Simulation summary

Formula & System & Functional & Remark & Initial-state Si 2p binding-energy shift caused by the defect (mean over 3 atoms 2.0 Å from the defect's centre) [eV] & Initial-state Si 2p binding-energy shift caused by the defect (one atom 2.1 Å from the defect's centre) [eV] & Initial-state C 1s binding-energy shift caused by the defect (mean over 2 atoms 3.0 Å from the defect's centre) [eV] & Initial-state C 1s binding-energy shift caused by the defect (mean over 10 atoms 3.1 Å from the defect's centre) [eV] & Initial-state Si 2p binding-energy shift caused by the defect (one atom 3.2 Å from the defect's centre) [eV] \\
\hline
4H-SiC with SiO$_{2}$ films on its polar faces & C vacancy (charge +2; 6.4 Å into the 4H-SiC from the interface at the Si face (0001) of 4H-SiC; nearest its centre are Si at 2.0 Å, Si at 2.0 Å and Si at 2.0 Å) in a stack & PBEsol on HSE06 geometries & atoms' shifts narrowly missed their lab check; one small model of the interface & 1.35 & 1.42 & 0.99 & 0.99 & 0.84 \\